We ran transition-state theory on RPBE//r²SCAN+rVV10 on the reaction GaCl3(g) → GaCl2* + Cl* (dissociative adsorption; GaCl2 goes to the As atom and Cl to the Ga atom) at two bonded surface atoms (bare Ga and bare As) on clean GaAs (110) (1.35 nm² simulation cell) (remark: r2SCAN+rVV10 missed its lab check on barriers) and found that its log10 of the rate constant of crossing the barrier in s⁻¹ (from the adsorbed state, 400 °C) is 8.4, its log10 of the rate constant of crossing the barrier in s⁻¹ (from the adsorbed state, 550 °C) is 9.2 and its log10 of the rate constant of crossing the barrier in s⁻¹ (from the adsorbed state, 700 °C) is 9.8.
When the gas-phase abstraction Al(CH3CH(CH3)O)(CH3)2 + CF3 → Al(CH3CH(CH3)O)(CH2)(CH3) + CHF3 is calculated with PBE0-D3(BJ)//ωB97X-D3(BJ) (remark: the same calculation in ωB97M-V missed its lab check on activation energies), the activation enthalpy at 298 K (from separated reactants, doublet path) is 19.3 kJ/mol.
When a C atom (in C11H24HfN3, which has no bond to the surface; bonded to 3 H and N; one of 6 alike) of reacted HfCp(NMe2)3 (turned into C11H24HfN3 (with H from the slab, with no bond to the surface)) on TiN(111) with a complete O monolayer at the would-be N positions and 1/3 ML of H bound to O (θ = 0.62 nm⁻²) is calculated with r²SCAN on r²SCAN+rVV10 geometries (remark: an idealized termination; other products may be lower; the hole is probably overscreened in this small cell; a charge-transfer final state, so the main line may lie higher), the Bader charge of C (with the core hole, counting its charge) is -0.81 e and the adsorbate's gain of Bader electrons with the core hole (which overstates the charge transfer) is 0.57.
We ran r²SCAN+rVV10//rev-vdW-DF2 on CH2CH2I adsorbed on Mo(110) precovered with 10.7 O per nm² (1.12 nm² cell) (remark: the same calculation in rev-vdW-DF2 missed its lab check on clean surfaces; the layer rearranges into a higher form than its reference, and a lower one may exist; an adsorbed state may be short-lived; the layer has a lower arrangement that the search missed) and found that its change in adsorption energy from the clean surface (positive if weaker) is -0.04 eV.
We ran r²SCAN on r²SCAN+rVV10 geometries on an I atom (bonded to Si, and to Ga of the surface; one of 2 alike) of intact adsorbed SiH2I2 on pristine GaN (101̄0) facet (θ = 1.01 nm⁻²) (remark: at best metastable, as a reacted form is lower) and found that its Bader charge of I (ground state) is -0.49 e, its Bader charge of I (with the core hole, counting its charge) is 0.09 e and its adsorbate's gain of Bader electrons with the core hole (which overstates the charge transfer) is 0.22.
When Arᵢ diffusion in titanium aluminum nitride TiAlN₂ (space group I4₁/amd) (in its equilibrium configuration Ar kicks out a host N atom and occupies its site) is calculated with PBEsol on rescaled r²SCAN geometries (remark: not checked against measurements; the small cell strains the interstitial, raising its energy; the small cell strains the saddle, raising its energy; by separate channels that join only at a higher energy), the migration barrier for diffusion within the (001) plane (without zero-point energy) is 2.69 eV and the migration barrier for diffusion within the (001) plane (with zero-point energy from r2SCAN) is 2.68 eV.
When the formation of RhH(CH₂CHCH₂)(CH₃O)(CO)₂ from Rh(CH₂CHCH₂)(CO)₂ and CH₃OH by gas-phase oxidative addition is calculated with PBE0-D3(BJ)//ωB97X-D3(BJ) (remark: the same calculation in ωB97M-V missed its lab check on transition metals' reaction enthalpies; the path may end in a higher isomer of the product), the reaction enthalpy at 298 K is 94.1 kJ/mol.
When C diffusion along the Σ27 (115)[1-10] symmetric tilt grain boundary in fcc Cu is calculated with r2SCAN (remark: this method missed its lab check), the migration barrier of the interstitial C (along [1-10]) is 0.40 eV and the migration barrier of the interstitial C (along [55-2]) is 1.50 eV.
When Ca on Al's site next to O on N's site in wurtzite AlN (space group P63mc) (charge +1, spin 1/2, about C1 symmetry, nucleus: Al with 4 N at 1.85 to 1.90 Å, 1.9 Å from the atom with the most spin) is calculated with HSE06, the quadrupole coupling eQVzz/h of ²⁷Al is 6.15 MHz, the field-gradient asymmetry η is 0.78, the net spin on the atom (in its Voronoi cell) is -0.004 electrons, the net s spin on the atom (in its PAW sphere) is -0.003 electrons, the net p spin on the atom (in its PAW sphere) is -0.006 electrons and the net d spin on the atom (in its PAW sphere) is 0.003 electrons.
We ran r²SCAN-D4//ωB97X-D3(BJ) on the post-reactive complex for NbH₂F₃ + AlH₃ → NbH₃F₂ + AlH₂F (ligand exchange, gas phase) (multiplicity = 1) (remark: not checked against measurements) and found that its enthalpy at 298 K relative to the separated reactants is -163.0 kJ/mol.
We ran DD-r²SCAN on a defect pair of a magnesium-for-scandium substitution and a vacancy on the scandium sublattice in cubic Sc₂O₃ (space group Ia3̄) (most stable geometry for each charge state) (remark: the spin is unsure; not checked against measurements) and found that its relaxation volume (charge 0) is 1.8 Å³, its slope of the formation energy with tensile biaxial strain in the (001) plane (charge 0, minimum over orientations) is -52 meV/%, its slope of the formation energy with tensile biaxial strain in the (001) plane (charge 0, maximum over orientations) is 21 meV/%, its slope of the formation energy with tensile strain under uniaxial stress along [110] (charge 0, minimum over orientations) is -76 meV/% and its slope of the formation energy with tensile strain under uniaxial stress along [110] (charge 0, maximum over orientations) is 92 meV/%.
We ran harmonic transition-state theory on r²SCAN+rVV10//rev-vdW-DF2 on the reaction TiCpCl* → Ti(Cp)* + Cl* on Si/Ti-terminated Ti5Si3(0001) (remark: the same calculation in rev-vdW-DF2 missed its lab check on barriers; run without spin, with rev-vdW-DF2's change with spin added; the program warned about an electronic state) and found that its log10 of the forward rate constant in s⁻¹ (200 °C) is 7.1, its log10 of the forward rate constant in s⁻¹ (300 °C) is 8.2, its log10 of the forward rate constant in s⁻¹ (400 °C) is 9.0 and its log10 of the backward rate constant in s⁻¹ (300 °C, per site at unit coverages) is 2.7.
When an O atom (bonded to 3 Al at 1.78 to 1.93 Å; 2.3 Å from the defect's centre; 4.3 Å into the amorphous Al2O3 from the interface) at an O vacancy (charge 0; 2.6 Å into the amorphous Al2O3 from the interface) in a stack of Al₂O₃ (amorphous) on Ga₂O₃(2̄01) (β phase) is calculated with r²SCAN ΔSCF on HSE06 geometries (remark: atoms' shifts narrowly missed their lab check; one small model of the interface; the glass has partly ordered), the core-level O 1s binding-energy shift (relative to the same atom without the defect) is 0.14 eV.
We ran HSE06 ΔSCF on r²SCAN+rVV10 geometries on a C atom (in a molecule with no bond to the surface; bonded to 2 H, C and S) of intact adsorbed HexSH on hydroxyl-terminated α-Al₂O₃(0001) at a bridging OH coverage of 15.3 nm⁻² (θ = 0.73 nm⁻²) (remark: its lab check passed, but had no case like this) and found that its core-level C 1s binding energy (from the vacuum level of the adsorbate-free surface, calibrated to one measured line) is 290.06 eV.
We ran HSE06 on amorphous indium zinc oxide (5:1 In:Zn) with one O replaced by N (O site, d(In–O) = 2.05, 2.09, 2.09 Å in the defect-free cell) (remark: a learned potential made the glass; not checked against measurements, and a related check on crystals missed; a single hole may be bound too weakly; one site in one model; may include the glass's own relaxation; includes a lasting rearrangement of the glass) and found that its effective correlation energy U is -0.74 eV.
When Ir(CH₂CH)(C₂H₄) adsorbed on the Ir(100) surface is calculated with rev-vdW-DF2 (remark: this method missed its lab check), the formation energy (against Ir(s), CH4(g) and H2(g)) is 2.39 eV.
We ran RPBE//rev-vdW-DF2 on HI adsorbed at Ru(0001) with 1.9 nm⁻² of pre-adsorbed chd (1.59 nm² cell, chd: 1,3-cyclohexadiene) (remark: the same calculation in rev-vdW-DF2 missed its lab check on clean surfaces) and found that its adsorption energy (negative if bound) is 0.12 eV.
We ran r²SCAN+rVV10 on an Al atom (in C4H10Al; bonded to 2 C, and to 2 O of the surface) of the adsorbed product of the step O-H* + AlEt3 → O-AlEt2* + C2H6 on amorphous Ta₂O₅ surface with OH at an areal density of 4.7 nm⁻² (θ = 0.79 nm⁻²) (remark: one small patch, and a learned potential made the glass; the surface is metastable, as it has a lower form; the product may have lower forms) and found that its shortest bond length Al-C is 1.97 Å, its longest bond length Al-C is 1.98 Å, its shortest bond length Al-O (to the surface) is 1.80 Å, its longest bond length Al-O (to the surface) is 1.88 Å and its height above the adsorbate-free surface's top heavy atom is -0.6 Å.
We ran RPBE//r²SCAN+rVV10 on initially bare W(110), after adsorbing 3.5 Br per nm² (0.85 nm² cell) (remark: r2SCAN+rVV10 missed its lab check on level shifts) and found that its work function is 4.09 eV and its change in work function from the unmodified surface is -0.56 eV.
We ran r²SCAN with semicore states on an O atom (bonded to 1 Ga and 3 Zn at 1.92 to 2.09 Å) in amorphous Ga-Zn-O with Ga:Zn = 1:2 (undefected host, quenched structure no. 3) (remark: such values missed their lab check; a learned potential made the glass) and found that its quadrupole coupling C_Q of ¹⁷O is -3.68 MHz.
We ran r²SCAN+rVV10 on the band of the antisymmetric C-H stretch of CH3 bonded to In (4 modes per cell) at the reacting site after the step InMe3 → InMe2* + Me* on bare Rh(111) (1.0 nm² cell) (remark: such values missed their lab check in r2SCAN+rVV10; the product may have lower forms) and found that its harmonic wavenumber of the band's lowest mode is 3110 cm-1 and its harmonic wavenumber of the band's highest mode is 3125 cm-1.
We ran LAK on r²SCAN geometries on an O atom (bonded to 3 In and 1 Ga; 2.71 Å from the defect) at interstitial H (charge -1; as H on metal; nearest metals Ga at 1.7 Å, In at 2.2 Å, In at 2.8 Å, Ga at 2.9 Å and Ga at 3.1 Å) in amorphous In-Ga-O with In:Ga = 2:1 (remark: such values missed their lab check; a learned potential made the glass; the structure isn't a minimum in HSE06; usually not the lowest form at this charge) and found that its quadrupole coupling C_Q of ¹⁷O is -3.01 MHz.
We ran RPBE ΔSCF on r²SCAN+rVV10 geometries on a surface Pd atom (bonded to 9 Pd, and to C of the adsorbate; 0.2 Å above the adsorbate-free surface's top heavy atom; one of 5 alike) beside reacted Mo(CO)6 (split into C5MoO5 (on Pd) and CO (on Pd)) on Pd(111) (clean surface) (θ = 0.95 nm⁻²) (remark: its lab check passed, but had no case like this; other products may be lower) and found that its core-level Pd 3d5/2 binding energy (from the Fermi level, calibrated to one measured line) is 335.57 eV and its core-level Pd 3d5/2 binding-energy shift (relative to the substrate's own line) is 0.49 eV.
We ran transition-state theory with Eckart tunneling on r²SCAN-D4//ωB97X-D3(BJ) on the gas-phase protolysis SiH3N(CH3)2 + H2O2 → SiH3OOH + HN(CH3)2 (remark: the same calculation in ωB97M-V missed its lab check on rates) and found that its log10 of the rate constant in cm³ molecule⁻¹ s⁻¹ (100 °C, high-pressure limit) is -18.7, its log10 of the rate constant in cm³ molecule⁻¹ s⁻¹ (200 °C, high-pressure limit) is -17.8, its log10 of the rate constant in cm³ molecule⁻¹ s⁻¹ (300 °C, high-pressure limit) is -17.2 and its log10 of the rate constant in cm³ molecule⁻¹ s⁻¹ (400 °C, high-pressure limit) is -16.7.